## Ta-decorated Σ5(001) twist GB in fcc-Rh, 1.38 solutes per nm² of boundary
DFT-PBEsol results
remark: the same calculation in r2SCAN missed its lab check
segregation energy at the most stable site, relative to the most stable site in bulk Rh (negative = bound): -0.19 eV